DFT (PBE) predicts that a neutral sulfur self-interstitial (S(i)) in ordered SnS1.75Se0.25 (space group #160) (24-atom cell, from the pure elements) has a formation enthalpy of 1.18 eV.

DFT (PBEsol) predicts that a neutral Ag-on-Sb antisite in pyrargyrite Ag3SbS3 (space group R3c) (28-atom cell) has a mean outward relaxation of the nearest neighbours around the defect of -0.018 Å and a maximum host-atom displacement of 0.287 Å.

DFT (PBEsol) gives a (110) slab of hafnium sulfide (HfS2) (space group #122) (5.8 Å film) (remark: doubtful: it includes the strain energy of another functional's geometry) a surface formation energy of 0.00 J/m^2.

r2SCAN meta-GGA predicts that substitutional gallium on the tin site (Ga(Sn)) (site 2 of 2) in hafnium tin oxide (HfSn3O8) (space group #10) (1 in 6) (remark: doubtful: it includes the strain energy of another functional's geometry) has an energy of substitution of 2.07 eV.

revPBE predicts that ordered Si0.5Ge0.5C (space group #157) (remark: doubtful: it includes the strain energy of another functional's geometry) has a ΔHf of 0.31 eV per atom.

DFT (PBEsol) gives a neutral Al-on-Ga antisite in GaAlO3 (space group R3c) (40-atom cell, from the pure elements) a formation enthalpy of -2.91 eV.

r2SCAN meta-GGA predicts that neutral oxygen in an interstitial position (O(i)) in zinc blende ZrC (32-atom cell) has a calculated max. energy gap near EF of 0.694 eV and a calculated E_gap (HOMO-LUMO) of 0.000 eV.

DFT (PBE) predicts that a (11-20) slab of lithium gallium telluride (LiGaTe2) (space group #160) (11.0 Å film) has a CBM depth below vacuum of 4.53 eV.

DFT-LDA gives cadmium indium gallium selenide (CdInGaSe4) (space group #82) a calculated VBM–CBM gap of 0.98 eV.

r²SCAN+rVV10 gives a sheet of AlBr3 (space group C2/m) (3 layers) a CBM depth below vacuum of 2.94 eV.

r2SCAN meta-GGA gives a neutral vacancy on the molybdenum sublattice (V(Mo)) (site 1 of 2) in C3 Mo1 Si2 (space group #156) (48-atom cell) a mean outward relaxation of the nearest neighbours around the defect of 0.138 Å and a maximum host-atom displacement of 0.210 Å.

DFT-LDA gives titanium tantalum germanide (TiTaGe2) (space group #38) a compression modulus of 165 GPa.

PBE+D3(BJ) predicts that a sheet of Bi2 S3 Sb2 Te3 (space group #8) (1 layer) has a mean distance to the closest neighbouring atom of 2.766 Å, a thickness d from the bottommost to the topmost atom of 7.551 Å, an a of 4.135 Å and a b-axis lattice constant of 7.101 Å.

r2SCAN meta-GGA gives substitutional gallium on the germanium site (Ga(Ge)) in C1 Ge1 Si1 Sn1 (space group #186) (1 in 8) an a of 3.706 Å, a c lattice constant of 12.42 Å, a mean dopant-site bond length (CN = 4) of 2.396 Å and a ΔV/V (per-atom volumes) of -0.040 %.

DFT (PBE) predicts that Mg2 N4 Si1 Sn1 (space group #82) has a Debye temperature ΘD from the average sound velocity of 615.3 K.

DFT (PBE) gives a neutral vacancy on the lanthanum sublattice (V(La)) (site 5 of 6) in MgLa6In intermetallic (space group #8) (24-atom cell, from the pure elements) a formation enthalpy of 1.37 eV.

HSE06@PBE predicts that ordered PbSe0.25S0.75 (space group #221) has a calculated VBM–CBM gap of 0.83 eV.

PET-OMat-S (machine-learned potential) predicts that AuAg3In2 intermetallic (space group #6) has a volume per atom of 19.5 Å³ per atom.

r2SCAN meta-GGA gives a (110) slab of palladium nickel silicide (PdNiSi2) (space group #11) (8.6 Å film) a DOS near EF (about ±0.2 eV) of 0.302 states/eV per atom.

r2SCAN meta-GGA predicts that substitutional zirconium on the niobium site (Zr(Nb)) in barium niobium sulfide (BaNbS3) (space group #194) (1 in 6) (remark: doubtful) has a DOS near EF (about ±0.4 eV) of 0.182 states/eV per atom.

PET-OMat-S (machine-learned potential) gives Sb substituting for Ge in Pt3GeSi (space group Cmcm) (1 in 6) an energy of substitution of 0.59 eV.

DFT-LDA gives a (010)-oriented ordered Cd0.75Hg0.25Te surface (space group #8) (6.9 Å film) an ionization potential of 5.54 eV.

Experiment gives bulk ZnSnSb2 (chalcopyrite, I-42d) a band gap of 0.4 eV (298 K). HSE06 hybrid DFT predicts that a (110)-oriented chalcopyrite-type ZnSnSb2 surface (4.4 Å film) has a calculated VBM–CBM gap of 1.04 eV.

PW91 gives Sc3GaO6 (space group R-3) (remark: doubtful: it includes the strain energy of another functional's geometry) an E_mix (ref. Sc2O3 and Ga2O3, both R-3) of 18.14 meV per atom.